Simulation summary

According to PBE, neutral Al on the Zr site in C14 zirconium dialuminide (space group P6_3/mmc, no. 194) (36 atoms per supercell) has a density of states within about 0.4 eV of the Fermi level of 0.406 states/eV per atom. At the PBEsol level, Al substituting for Si (next to 4 C) in Si2CGe (space group P-4m2) (12.5% Al) shows a density of states within about 0.4 eV of the Fermi level of 0.148 states/eV per atom. According to r2SCAN, Fe substituting for Pt in PtSeTe (space group P3m1) (1 in 9) (remark: doubtful) has a density of states within about 0.4 eV of the Fermi level of 0.306 states/eV per atom. According to r2SCAN, Al-site Sn (next to 6 Al and 6 Cu) in eta2-CuAl (doped with 20% tin) has a density of states within about 0.4 eV of the Fermi level of 0.226 states/eV per atom. At the PBEsol level, Ta2NbCN2 (space group Amm2) shows a density of states within about 0.4 eV of the Fermi level of 0.236 states/eV per atom. According to r2SCAN, N-site C (site 4 of 5) in hafnium zirconium titanium nitride Hf2ZrTi2N5 (space group Imm2, no. 44) (doped with 20% carbon) has a density of states within about 0.4 eV of the Fermi level of 0.339 states/eV per atom. At the TPSS level, Mo-site Sb in MoNbS2Se2 (space group P-6m2, no. 187) (on 1 of 4 sublattice sites) (remark: doubtful: the cells may differ in a second way, such as a distortion that only some of them made, so their differences needn't come from the stated change) shows a density of states within about 0.4 eV of the Fermi level of 0.562 states/eV per atom. According to PBE, Na-site Pb in ordered Na0.5Li0.5Pt2 (space group F-43m, no. 216) (on 1 of 4 sublattice sites) has a density of states within about 0.4 eV of the Fermi level of 0.382 states/eV per atom. At the PBEsol level, a neutral vacancy on the N sublattice (next to 6 Ti) in Ti2Hf2CN3 (space group R-3m, no. 166) (32 atoms per supercell) shows a density of states within about 0.4 eV of the Fermi level of 0.338 states/eV per atom. At the PBEsol level, C substituting for N (next to 4 Hf and 2 Ti) in Hf2ZrTiN4 (space group Pmmm) (6.25% C) shows a density of states within about 0.4 eV of the Fermi level of 0.329 states/eV per atom. According to PBE, Zr2VZn3 (space group R-3m) has a density of states within about 0.4 eV of the Fermi level of 0.958 states/eV per atom, a spin polarisation near the Fermi level of -8.17 %, a largest spin moment on one atom of 1.295 μB and an energy of mixing from ZrV2 and ZrZn2 in the Fd-3m structure of 33.22 meV/atom. According to revTPSS, A15 Nb3Ga (space group Pm-3n) has a density of states within about 0.4 eV of the Fermi level of 1.267 states/eV per atom.